single gas-phase pair of neutral Mn and Os atoms, lowest state found, E(AB) − E(A) − E(B) by scalar-relativistic Hartree-Fock (remark: not checked against measurements) -> V(r = 0.3 Å) 10445.8 eV, V(r = 0.35 Å) 6937.0 eV, V(r = 0.4 Å) 4702.9 eV, V(r = 0.45 Å) 3282.0 eV, V(r = 0.5 Å) 2355.8 eV, V(r = 0.6 Å) 1279.8 eV
gas-phase dissociative electron attachment e⁻ + Mo(PMe3) → Mo⁻ + PMe3 by ωB97M-V//ωB97X-D3(BJ) (remark: not checked against measurements; a ground state's spin is unsure) -> 0 K thermochemical threshold energy -0.23 eV